| Formula | Space group | System | Theory | Remark | Result |
|---|---|---|---|---|---|
| RuPt₂CoFe₆ | P4mm | - | DFT (PBEsol) | - | atomic volume 12 A^3/atom |
| NaBaCdBi | P4/nmm | - | hybrid DFT (HSE06) | - | electronic DOS in a window of about ±0.2 eV centered on the Fermi energy 0.310 states/eV per atom |
| Si₅Se₆ | C2/m | - | DFT (PBEsol) | - | formation enthalpy -0.1 eV atom⁻¹ |
| AgPd₂Sr₂ | C2/c | - | DFT (r2SCAN) | - | bulk modulus B 55 GPa |
| Ni₄Cu₃W | I4/mmm | - | DFT (PBEsol) | - | formation enthalpy 0.0 eV atom⁻¹ |
| Ta8Ni | I4/mmm | - | EAM (force field) | - | bulk modulus B 170 GPa |
| SnAl₅Pd₃Ru₃ | Cmm2 | +1% biaxial strain in (001), no Poisson relaxation | DFT (r2SCAN) | - | electronic DOS in a window of about ±0.4 eV centered on the Fermi energy 0.227 states/eV per atom; strain energy E_s 3.808 meV per atom; average in-plane stress (tensile positive) 4.272 GPa |
| La2FeIr4Ga3 | P-4m2 | - | hybrid DFT (HSE06) | not the ground state | magnetization M 0.4 μB/atom |